Simulation summary

KHf2N3 (I4/mmm), temperature: 300, mass of: K, mass: 133.0 | Boltzmann equation in r2SCAN, with K's mass set to 133 | share of the lattice thermal conductivity that is tunnelling between modes at 300 K by the Boltzmann equation in r2SCAN, with one element's mass changed: 1.00 % | share of the heat-carrying phonons' scattering that is by four-phonon collisions at 300 K by the Boltzmann equation in r2SCAN, with one element's mass changed: 6.0 % | free path beyond which half of the heat is carried at 300 K by the Boltzmann equation in r2SCAN, with one element's mass changed: 67.7 nm | lattice thermal conductivity along a at 300 K by the Boltzmann equation in r2SCAN, with one element's mass changed: 21.09 W/(m K) | lattice thermal conductivity along b at 300 K by the Boltzmann equation in r2SCAN, with one element's mass changed: 21.09 W/(m K) | lattice thermal conductivity along c at 300 K by the Boltzmann equation in r2SCAN, with one element's mass changed: 19.73 W/(m K)